When the O atom (of those within 4 Å) whose 1s level changes most at an O vacancy (charge +2) in amorphous In-Ga-O with In:Ga = 1:2 is calculated with LAK with a full core hole on r2SCAN geometries (remark: such values missed their lab check; a learned potential made the glass; some sites include a lasting rearrangement of the glass), the maximum signed shift among 37 sites of the O K-edge NEXAFS onset from that of the same atom in the defect-free cell is 0.81 eV, the SD (1σ) of the shift in O K-edge XANES onset energy over 37 sites is 0.57 eV, the average defect-induced shift in the absorption onset of the O K edge, same atom with and without the defect, for the 8 absorbing sites bonded to 3 Ga is 0.20 eV, the O K-edge onset shift relative to the same atom without the defect, averaged over the 5 sites bonded to 2 In and 1 Ga is -0.60 eV, the O K-edge onset shift relative to the same atom without the defect, averaged over the 6 sites bonded to 2 In and 2 Ga is 0.24 eV and the O K-edge onset shift relative to the same atom without the defect, averaged over the 16 sites bonded to 1 In and 2 Ga is -0.05 eV.

When the O atom (of those within 4 Å) whose 1s level changes most at an O vacancy (charge 0) in a-InGaZnO (In:Ga:Zn = 2:1:3) is calculated with r2SCAN with half a core hole (remark: such values missed their lab check; a learned potential made the glass; some sites may ionize in a larger cell; some sites include a lasting rearrangement of the glass), the O K-edge onset shift relative to the same atom without the defect, averaged over the 3 sites bonded to 2 In and 1 Ga is -0.26 eV, the O K-edge onset shift relative to the same atom without the defect, averaged over the 4 sites bonded to 2 In and 2 Zn is -0.66 eV, the ΔE_onset(O K-edge), defect minus pristine at the same atom, mean of 5 sites bonded to 1 In, 1 Ga and 2 Zn is -0.33 eV, the first-moment (centroid) shift ΔE of the O K-edge absorption versus the same atom in the defect-free host, mean for 27 sites is -0.19 eV, the O K-edge absorption centroid shift relative to the same atom without the defect, minimum over 27 sites is -0.55 eV and the defect-induced shift of the O K-edge XAS centroid for the same atom (highest of 27 sites) is 0.07 eV.

We ran r2SCAN with half a core hole on an O atom (neighbours Ga at 1.94 Å (which has 5 O), Ga at 1.95 Å (5 O), Ga at 2.15 Å (5 O), In at 2.18 Å (5 O); 2.49 Å from the defect) at an O vacancy (charge 0; the missing O was bonded to 1 In and 2 Ga; nearest metals Ga at 1.5 Å, Ga at 1.5 Å, In at 2.3 Å, Ga at 2.7 Å and Ga at 3.5 Å) in a-InGaZnO (In:Ga:Zn = 2:3:1) (remark: such values missed their lab check; a learned potential made the glass) and found that its E_onset(with defect) − E_onset(without defect) for the same atom's O K-edge absorption is -0.68 eV and its shift in the center of gravity of the O K-edge absorption relative to the same atom without the defect is 0.17 eV.

We ran r2SCAN with a full core hole on an O atom (neighbours Ga at 1.87 Å (which has 4 O), In at 2.00 Å (4 O), In at 2.25 Å (5 O); 2.16 Å from the defect) at an O vacancy (charge +2; the missing O was bonded to 3 In and 1 Ga; nearest metals In at 2.3 Å, Ga at 2.4 Å, In at 2.6 Å, In at 2.8 Å and In at 3.8 Å) in amorphous In-Ga-O with In:Ga = 1:1 (remark: such values missed their lab check; a learned potential made the glass) and found that its E_onset(with defect) − E_onset(without defect) for the same atom's O K-edge absorption is -0.76 eV and its shift in the center of gravity of the O K-edge absorption relative to the same atom without the defect is -0.29 eV.

We ran LAK with a full core hole on r2SCAN geometries on an O atom (neighbours In at 2.06 Å (which has 4 O), In at 2.21 Å (5 O), In at 2.21 Å (6 O), In at 2.37 Å (6 O); 2.76 Å from the defect) at an O vacancy (charge +2; the missing O was bonded to 4 In; nearest metals In at 2.2 Å, In at 2.4 Å, In at 2.5 Å, In at 2.5 Å and In at 3.0 Å) in a-InGaZnO (In:Ga:Zn = 3:2:1) (remark: such values missed their lab check; a learned potential made the glass) and found that its E_onset(with defect) − E_onset(without defect) for the same atom's O K-edge absorption is -1.43 eV and its shift in the center of gravity of the O K-edge absorption relative to the same atom without the defect is 0.18 eV.

We ran r2SCAN with a full core hole on a hydroxyl's O at interstitial H (charge +1) in amorphous Ga-Zn-O with Ga:Zn = 1:1 (remark: such values missed their lab check; a learned potential made the glass; some sites include a lasting rearrangement of the glass) and found that its maximum signed shift among 32 sites of the O K-edge NEXAFS onset from that of the same atom in the defect-free cell is 2.58 eV, its SD (1σ) of the shift in O K-edge XANES onset energy over 32 sites is 0.39 eV, its average defect-induced shift in the absorption onset of the O K edge, same atom with and without the defect, for the 6 absorbing sites bonded to 2 Ga is 1.80 eV, its O K-edge onset shift relative to the same atom without the defect, averaged over the 12 sites bonded to 1 Ga and 1 Zn is 1.62 eV, its O K-edge onset shift relative to the same atom without the defect, averaged over the 9 sites bonded to 1 Ga and 2 Zn is 1.66 eV and its average defect-induced shift in the absorption onset of the O K edge, same atom with and without the defect, for the 5 absorbing sites bonded to 3 Zn is 1.86 eV.